DFT-PBE predicts that TaIr (space group P4/mmm) has a density of 19.24 g/cm³, an E_coh per atom of 8.33 eV atom⁻¹ and a N(EF) of 0.73 per eV per atom.
r2SCAN+rVV10 predicts that CrLaSe3 (space group Pnma, No. 62) has a density of 6.34 g/cm³, an energy relative to the most stable decomposition products of -27 meV/atom and an E_coh per atom of 4.84 eV atom⁻¹.
DFT-r2SCAN predicts that Cs2O7SrTa2 (space group I4/mmm, No. 139) has a density of 7.05 g/cm³, an energy relative to the most stable decomposition products of -20 meV/atom and an E_coh per atom of 6.21 eV atom⁻¹.
DFT-r2SCAN predicts that rutile NiO2 has a density of 5.79 g/cm³ and an E_coh per atom of 4.20 eV atom⁻¹.
DFT-r2SCAN predicts that InPt2Sn2 (space group P63/mmc, No. 194) has a density of 11.47 g/cm³, an E_coh per atom of 4.61 eV atom⁻¹ and a N(EF) of 0.34 per eV per atom.
DFT-r2SCAN predicts that LaRuSi (space group P4/nmm) has a density of 6.87 g/cm³, an energy relative to the most stable decomposition products of -32 meV/atom, an E_coh per atom of 5.81 eV atom⁻¹ and a N(EF) of 0.72 per eV per atom.
r2SCAN+rVV10 predicts that CsCuH2O2 (space group P21/c, No. 14) has a density of 4.08 g/cm³, an energy relative to the most stable decomposition products of 60 meV/atom and an E_coh per atom of 3.66 eV atom⁻¹.
DFT-r2SCAN predicts that Ba2Rh3IrP4 (space group P-4m2) has a density of 7.52 g/cm³, an energy relative to the most stable decomposition products of 3 meV/atom, an E_coh per atom of 5.18 eV atom⁻¹ and a N(EF) of 0.57 per eV per atom.
DFT-r2SCAN gives CrO5V (space group Cm, No. 8) a density of 3.35 g/cm³ and an E_coh per atom of 5.36 eV atom⁻¹.
DFT-r2SCAN predicts that CuEu (space group Pm-3m, No. 221) has a density of 7.64 g/cm³, an energy relative to the most stable decomposition products of 77 meV/atom, an E_coh per atom of 3.08 eV atom⁻¹ and a N(EF) of 1.02 per eV per atom.
DFT-r2SCAN gives RbBe2F5 (space group P4132) a density of 2.89 g/cm³, an energy relative to the most stable decomposition products of 17 meV/atom and an E_coh per atom of 5.01 eV atom⁻¹.
In experiments on Ga2Te4Zn (I-4), the density is 5.67 g/cm³ (defect chalcopyrite, structure type marked uncertain). r2SCAN+rVV10 predicts that defect chalcopyrite Ga2Te4Zn has a density of 5.64 g/cm³, an energy relative to the most stable decomposition products of -17 meV/atom and an E_coh per atom of 2.98 eV atom⁻¹.
DFT-r2SCAN predicts that LiNbO2 (space group P63/mmc, No. 194) has a density of 5.75 g/cm³ and an E_coh per atom of 6.03 eV atom⁻¹.
DFT-r2SCAN predicts that CaN2Sn (space group R-3m, No. 166) has a density of 5.94 g/cm³, an energy relative to the most stable decomposition products of -85 meV/atom and an E_coh per atom of 4.33 eV atom⁻¹.
DFT-r2SCAN gives pseudo-Ruddlesden–Popper Li2Nb2O7Sr (space group Cmc21, No. 36) a density of 4.70 g/cm³, an energy relative to the most stable decomposition products of 6 meV/atom and an E_coh per atom of 6.06 eV atom⁻¹.
Measurements on Ca3AlN3 (monoclinic, P21/c) find a density of 2.993 g/cm³ (single crystal, calculated from X-ray cell). DFT-r2SCAN predicts that Ca3AlN3 (space group P63/m) has a density of 2.81 g/cm³ and an E_coh per atom of 4.60 eV atom⁻¹.